CaIn2SnO6 in R3
functional: r2SCAN
F_vib including zero-point energy at 50 K: 62 meV per atom
F_vib including zero-point energy at 100 K: 61 meV per atom
F_vib including zero-point energy at 200 K: 52 meV per atom
F_vib including zero-point energy at 298 K: 35 meV per atom
F_vib including zero-point energy at 600 K: -53 meV per atom
F_vib including zero-point energy at 1000 K: -226 meV per atom

Cu7Ag in P4/mmm, tetragonal
functional: r2SCAN
F_vib including zero-point energy at 50 K: 29 meV per atom
F_vib including zero-point energy at 100 K: 26 meV per atom
F_vib including zero-point energy at 200 K: 7 meV per atom
F_vib including zero-point energy at 298 K: -24 meV per atom
F_vib including zero-point energy at 600 K: -159 meV per atom
F_vib including zero-point energy at 1000 K: -398 meV per atom

La2ScVS6 in P21/c
functional: r2SCAN
F_vib including zero-point energy at 50 K: 36 meV per atom
F_vib including zero-point energy at 100 K: 33 meV per atom
F_vib including zero-point energy at 200 K: 17 meV per atom
F_vib including zero-point energy at 298 K: -10 meV per atom
F_vib including zero-point energy at 600 K: -133 meV per atom
F_vib including zero-point energy at 1000 K: -356 meV per atom

C3H4CuN3S in P2_1/c, monoclinic
functional: r2SCAN+rVV10
F_vib including zero-point energy at 50 K: 183 meV per atom
F_vib including zero-point energy at 100 K: 182 meV per atom
F_vib including zero-point energy at 200 K: 175 meV per atom
F_vib including zero-point energy at 298 K: 165 meV per atom
F_vib including zero-point energy at 600 K: 110 meV per atom
F_vib including zero-point energy at 1000 K: -3 meV per atom

CuAlSeS in I2_12_12_1, orthorhombic
functional: r2SCAN
F_vib including zero-point energy at 50 K: 40 meV per atom
F_vib including zero-point energy at 100 K: 37 meV per atom
F_vib including zero-point energy at 200 K: 20 meV per atom
F_vib including zero-point energy at 298 K: -6 meV per atom
F_vib including zero-point energy at 600 K: -128 meV per atom
F_vib including zero-point energy at 1000 K: -348 meV per atom

alpha-AgGaO2
functional: r2SCAN
F_vib including zero-point energy at 50 K: 60 meV per atom
F_vib including zero-point energy at 100 K: 58 meV per atom
F_vib including zero-point energy at 200 K: 47 meV per atom
F_vib including zero-point energy at 298 K: 28 meV per atom
F_vib including zero-point energy at 600 K: -67 meV per atom
F_vib including zero-point energy at 1000 K: -248 meV per atom

Ru2B3 in P6_3/mmc, hexagonal
functional: r2SCAN
F_vib including zero-point energy at 50 K: 85 meV per atom
F_vib including zero-point energy at 100 K: 84 meV per atom
F_vib including zero-point energy at 200 K: 79 meV per atom
F_vib including zero-point energy at 298 K: 68 meV per atom
F_vib including zero-point energy at 600 K: 3 meV per atom
F_vib including zero-point energy at 1000 K: -136 meV per atom